First-principles data

HSE06 gives C substituting for N (next to 3 Mo and 3 Ru) in Mo2CrRuN4 (P-3m1) (1 in 16) a density of states N(E) averaged over approximately E<sub>F</sub> ± 0.4 eV of 0.258 states/eV per atom, a degree of spin polarisation around E<sub>F</sub> of 3.34 %, a M<sub>tot</sub> per cell of 19.28 Bohr magnetons and a max. atomic spin moment m<sub>s</sub> of 3.011 Bohr magnetons. r2SCAN gives a hafnium atom occupying a scandium lattice site (Hf<sub>Sc</sub>) (next to 6 Cl) in Sc<sub>7</sub>BCl<sub>12</sub> (R-3, no. 148) (1 out of 14) a density of states N(E) averaged over approximately E<sub>F</sub> ± 0.4 eV of 0.357 states/eV per atom. r2SCAN gives the UIrSi<sub>3</sub>(100) surface (I4mm, no. 107) (t<sub>film</sub> = 4.1 Å) a density of states N(E) averaged over approximately E<sub>F</sub> ± 0.2 eV of 0.552 states/eV per atom, a degree of spin polarisation around E<sub>F</sub> of 21.05 % and a max. atomic spin moment m<sub>s</sub> of 2.394 Bohr magnetons. HSE06 gives Ag substituting for Zn in Sr2ZnTeO6 (C2/m) (1 in 4) a theoretical occupied-unoccupied gap of 1.789 eV, a M<sub>tot</sub> per cell of 1 Bohr magnetons and a max. atomic spin moment m<sub>s</sub> of 0.551 Bohr magnetons. HISS gives the (101) surface of Mg4GaSn5 (P4/mmm) (9.9 Å film) an electron work function of 3.8 eV. HSE06 predicts that a neutral Ta vacancy (site 1 of 3) in Hf3Ta4NbC8 (P2/m) (32-atom cell, from the pure elements) (remark: doubtful: it includes the strain energy of another functional's geometry) has a ΔE<sub>f</sub> of 6.4 eV. r2SCAN predicts that the Co<sub>2</sub>PdAl<sub>3</sub>(110) surface (P4/mmm, no. 123) (t<sub>film</sub> = 5.9 Å) has a total magnetic moment per atom of 0.3 μ_B/atom. HSE06 gives the Hf<sub>2</sub>Nb<sub>2</sub>CN<sub>2</sub>(100) surface (Imm2, no. 44) (t<sub>film</sub> = 11.0 Å) a theoretical band gap of 0.0 eV. PBEsol predicts that BaCu<sub>2</sub>Te<sub>2</sub> (Pnma, no. 62) has a cell volume per atom of 25 Å³ per atom. HSE06 predicts that Co<sub>3</sub>NiSe<sub>8</sub> (C2/m, no. 12) (remark: doubtful: it includes the strain energy of another functional's geometry) has a heat of formation of -0.3 eV per atom. r2SCAN+D3(BJ) gives TaPt3Se8 (P-3m1) a length of lattice vector a of 3.662 Å and a lattice parameter c of 22.63 Å. GAM gives the (100) surface of Cs2CaCl2I2 (I4/mmm) (10.8 Å film) a CBM depth below vacuum of 1.7 eV.